DFT-PBE run on BaSrHf2O6 (#123) finished: elastic Debye temperature = 485.5 K
MACE-MPA-0 (machine-learned potential) run on RuIrGeSi (#99) finished: volume = 13.6 Å³ per atom
DFT-PBEsol run on Hf2Nb3CN4 (#71) finished: volume = 11.0 Å³ per atom
PET-OMAD-S (machine-learned potential) run on YSc3Ga3N7 (R3m) finished: lowest optical phonon at the zone centre (negative if imaginary) = -102.5 cm⁻¹